{"compound": "monoclinic Sc₄Ag₃In₂", "space_group": "#12", "method": "DFT-r2SCAN", "density of electronic states at εF [per eV per atom]": 0.57}